DFT results

crystal	space group	theory	result
C13H13N3OS	P21	r2SCAN+rVV10	elastic modulus c44 3.3 GPa; elastic modulus c55 1.8 GPa; elastic modulus c66 19.3 GPa; elastic modulus c15 -0.4 GPa; elastic modulus c25 0.6 GPa; elastic modulus c35 -0.6 GPa
BaTi(PO4)2	C2/m	r2SCAN	elastic modulus c44 48.8 GPa; elastic modulus c55 38.5 GPa; elastic modulus c66 54.8 GPa; elastic modulus c15 -19.3 GPa; elastic modulus c25 -16.0 GPa; elastic modulus c35 -8.1 GPa
Sc2TeSe	R-3m	r2SCAN	elastic modulus c11 120 GPa; elastic modulus c12 52.4 GPa; elastic modulus c13 54.1 GPa; elastic modulus c33 126 GPa; elastic modulus c44 56.6 GPa; elastic modulus c14 24.6 GPa
KBrCl	C2/m	r2SCAN+rVV10	elastic modulus c44 14.6 GPa; elastic modulus c55 3.6 GPa; elastic modulus c66 2.2 GPa; elastic modulus c15 -4.0 GPa; elastic modulus c25 2.0 GPa; elastic modulus c35 2.1 GPa
TaNb2Au	Cmmm	r2SCAN	elastic modulus c44 43.5 GPa; elastic modulus c55 93.4 GPa; elastic modulus c66 51.8 GPa
alpha-Pu2O3	-	r2SCAN	elastic modulus c11 173 GPa; elastic modulus c12 101 GPa; elastic modulus c44 52.1 GPa
K2Ag4S3	C2/m	r2SCAN	elastic modulus c44 13.8 GPa; elastic modulus c55 15.4 GPa; elastic modulus c66 10.6 GPa; elastic modulus c15 -1.0 GPa; elastic modulus c25 1.7 GPa; elastic modulus c35 0.0 GPa
SrLa8Ir4	C2/m	r2SCAN	elastic modulus c46 2.1 GPa